DD-PBE0 on HSE06 geometries gives the In–vacancy pair in diamond cubic Si (charge -2, spin 1/2, about C2h symmetry, nucleus: Si with 4 Si at 2.35 to 2.37 Å, 2.35 Å from the atom with the most spin, mean of 4 alike) a site spin magnetisation (Voronoi-cell integration) of 0.018 electrons.

r²SCAN on HSE06 geometries predicts that Mg on Si's site next to a vacancy of Si in 4H-SiC in P63mc (4H polytype, charge +1, spin 3/2, on the quasi-cubic site of Si and the quasi-cubic site of Si, about C1 symmetry, nucleus: C with 3 Si at 1.84 to 1.86 Å, with the most spin, mean of 2 alike) (remark: a state with opposed spins is lower; the ground state is unsure) has a site spin magnetisation (Voronoi-cell integration) of 0.739 electrons.